Simulation summary

Task: estimate the LDA (VWN) result for AgCd2GaSe2S2 in Fmm2 (remark: doubtful: it includes the strain energy of another functional's geometry).
Answer: mixing enthalpy with respect to I-42m AgCd2GaS4 and I-42m AgCd2GaSe4 5.548 meV per atom